Simulation summary

PBEsol gives Ba3RhC3N3 (P6_3/m) a volume of 21.1 Å³ per atom.

PET-MAD-S 1.6 (machine-learned potential) gives Hg2Mg3S4Se (I-4m2) an elastic constant C44 of 24.76 GPa, a Poisson's ratio (Hill average) of 0.360, a longitudinal speed of sound in a polycrystal of 4.097 km/s, a transverse speed of sound in a polycrystal of 1.916 km/s and an elastic Debye temperature of 220.4 K.